DFT results

PbTi<sub>2</sub>SnO<sub>6</sub> in Amm2; MACE-MPA-0 (machine-learned potential) (remark: doubtful: it relaxed to a cell whose proportions differ from the given one's by over 8%); arithmetic mean of the Voigt and Reuss shear moduli 39.01 GPa; modulus of elasticity (Hill average) 98.55 GPa; ν<sub>H</sub> 0.263; longitudinal wave velocity of the polycrystalline aggregate 4.524 km/s; isotropic aggregate V<sub>S</sub> 2.565 km/s; Debye temperature from elastic constants 348.3 K
Ca<sub>2</sub>WO<sub>5</sub>(001) in C2, 16.1-Å-thick slab; BLYP; E<sub>vac</sub> − E<sub>CBM</sub> 1.37 eV